When ordered Mg₀.₅Cd₀.₅Se₀.₂₅S₀.₇₅ (Cm) is calculated with DFT-PBEsol, the heat of formation is -0.99 eV atom⁻¹. We ran WC on the (101̄0) hcp Ir surface (7.1 Å film) and found that its N(E) within ~0.2 eV of EF is 1.341 states/eV per atom.